Calculated properties

* tetragonal PtGa₄ (P4/mmm, #123): r²SCAN density 8.28 g/cm³, energy above competing phases 50 meV/atom, cohesive energy 3.74 eV/atom, states at Fermi level 0.32 per eV per atom
* Zr2ReCu (Fm-3m): r2SCAN+rVV10 density 10.25 g/cm³, energy above competing phases 33 meV/atom, cohesive energy 6.25 eV/atom, states at Fermi level 0.69 per eV per atom
* 1T-ZrS2 (P-3m1): r²SCAN density 3.58 g/cm³ [expt.: density 3.82 g/cm³ (hexagonal, theoretical density)]
* LiAgO2 (C2/m): r2SCAN+rVV10 density 5.75 g/cm³, energy above competing phases 35 meV/atom, cohesive energy 3.51 eV/atom